Simulation summary

- TiIrO4 in Cmmm, (100) surface, 6.4 Å film: MACE-MPA-0 (machine-learned potential) surface energy per unit area 0.92 J/m2